PdTiS2 [P3m1] was studied in hybrid DFT (HSE06), where its calculated Eg^dir equals 0.65 eV.
Within at 0 K, r²SCAN, LiGaH4 [I-4] is found to have a maximum rij^S of 2.13 pm/V, a maximum clamped electro-optic figure of merit n³r of 8.2 pm/V and a largest clamped electro-optic figure of merit n³r/ε with ε along the field of 1.70 pm/V.
Within r²SCAN+rVV10 with independent particles and HSE06's gap, at 589 nm, CsBrCl4 [C2/m] is found to have a birefringence at 589 nm (if below the direct band gap) of 0.784 and a refractive index n at 589 nm (below the direct band gap) of 2.04.
Within r²SCAN with independent particles and HSE06's gap, ordered Rb0.5Na0.5SnP [P-6m2, no. 187] (gap: HSE06, wavelength: 589, thickness: 500) is found to have an IPA optical dielectric constant of 9.23.